amorphous InGaZnO4 with 6.9 OH per nm², O atom (in Cl3HOTa; bonded to H and Ta) of the adsorbed product of the step O-TaCl4* + H2O → O-TaCl3(OH)* + HCl (earlier: TaCl5 binds at O-H and loses Cl as HCl), coverage 0.86 per nm² / PBEsol ΔSCF on r2SCAN+rVV10 geometries (remark: not checked against measurements; one small patch, and a learned potential made the glass; the surface is metastable, as it has a lower form; the product may have lower forms) / shift in O 1s core ionisation energy relative to oxygen attached to 2 H in H$_{2}$O gas -2.98 eV
amorphous In-Zn oxide (In:Zn = 1:2), O atom (neighbours Zn at 1.91 Å (which has 4 O), Zn at 1.98 Å (5 O), In at 2.07 Å (6 O), Zn at 2.12 Å (5 O)), defect-free, quenched sample 2 / LAK ΔSCF on r2SCAN geometries (remark: not checked against measurements; a learned potential made the glass) / oxygen 1s core-level binding energy minus its mean value in the film without defects -0.24 eV
(0001)-oriented α-Al$_{2}$O$_{3}$ with its surface hydroxylated to 15.3 bridging OH per nm², O atom (in Cl3HMoO; bonded to H and Mo; accepting an H bond from O) of the adsorbed product of the step O-MoCl4* + H2O → O-MoCl3(OH)* + HCl (earlier: MoCl5 binds at O-H and loses Cl as HCl), coverage 0.73 per nm² / PBEsol ΔSCF on r2SCAN+rVV10 geometries (remark: not checked against measurements; the product may have lower forms) / shift in O 1s core ionisation energy relative to oxygen attached to 2 H in H$_{2}$O gas -4.18 eV
stack of HfO$_{2}$ (monoclinic, (010) orientation) between TiN(001) electrodes with its oxygen content raised by 3.7 atoms/nm², O atom (bonded to 2 Hf at 1.98 to 2.00 Å and 1 La at 2.21 Å; bonded to the added La; 2.4 Å into the monoclinic HfO2(010) from the electrode's outer plane) at La on Ti's site (0.5 Å outside the electrode's outer plane) in a stack / PBEsol ΔSCF on r2SCAN geometries (remark: atoms' shifts narrowly missed their lab check; one small model of the interface; the shift's zero is unsure by a few tenths of an eV) / BE(O 1s) − mean BE(O 1s in defect-free monoclinic HfO$_{2}$(010), 3–5.5 Å from the metal) -0.44 eV / initial-state component of the O 1s CLS vs. the mean line in pristine m-HfO$_{2}$(010) at 3–5.5 Å from the metal -0.37 eV / final-state contribution to the O 1s core-level shift relative to the average line 3 to 5.5 Å from the metal in defect-free monoclinic HfO$_{2}$(010) -0.07 eV
HfO2/SiO2 on Si(001) (model 2), O atom (bonded to 2 Si at 1.64 to 1.65 Å with an angle of 152°; 1.6 Å from the defect's centre; 0.1 Å into the Si from the Si/SiO2 interface at the channel's lower face) at a Si dangling bond (backed by two Si and one O) (charge 0; spin moment 1 μB; 0.6 Å into the Si from the Si/SiO2 interface at the channel's lower face) in a stack / PBEsol ΔSCF on HSE06 geometries (remark: atoms' shifts narrowly missed their lab check; one small model of the interface; the mean of any spin-split line) / ΔBE (O 1s, same atom, with defect minus without) -0.09 eV
bare monoclinic HfO2(001), O atom (in OH; bonded to H, and to 2 Hf of the surface) of reacted H2O (split into OH (on Hf) and H (on O)), coverage 0.95 per nm² / HSE06 ΔSCF on r2SCAN+rVV10 geometries (remark: not checked against measurements; the surface is metastable, as it has a lower form; other products may be lower) / shift in O 1s core ionisation energy relative to oxygen attached to 2 H in H$_{2}$O gas -2.57 eV
bare Ir(111), O atom (bonded to 3 Ir of the surface; accepting an H bond from O) of reacted H2O2 (split into H2O (on Ir) and O (on Ir)), coverage 0.98 per nm² / r2SCAN ΔSCF on r2SCAN+rVV10 geometries (remark: not checked against measurements; other products may be lower) / O 1s CLS (ref. O bonded to H and O in gaseous H$_{2}$O$_{2}$, work function of the adsorbate-free surface added) -4.97 eV / initial-state part of the O 1s shift (relative to O bonded to H and O in gaseous H2O2, after adding the adsorbate-free surface's work function) 1.06 eV / final-state (screening) part of the O 1s shift (relative to O bonded to H and O in gaseous H2O2, after adding the adsorbate-free surface's work function) -6.03 eV
amorphous HfO$_{2}$ layer between (001)-oriented TaN electrodes, O atom (bonded to 3 Hf at 2.07 to 2.21 Å; 4.2 Å into the amorphous HfO2 from the electrode's outer plane) in a stack / r2SCAN ΔSCF (remark: atoms' shifts narrowly missed their lab check; one small model of the interface; the shift's zero is unsure by a few tenths of an eV) / oxygen 1s binding energy minus its average over the amorphous HfO$_{2}$ region 3 to 5.5 Å away from the metal 0.07 eV